First-principles data

Calculations on SrNiTiP3O12 [No. 146] with r²SCAN+U yield an other spins edge below the valence band top of 0.21 eV and an other spins edge above the conduction band bottom of 2.26 eV. With r²SCAN+rVV10, we obtain for Mo2TeSeS2 [No. 156] a nearest neighbours (Mo–S) of 2.43 Å, a nearest neighbours (Mo–Se) of 2.52 Å and a nearest neighbours (Mo–Te) of 2.68 Å.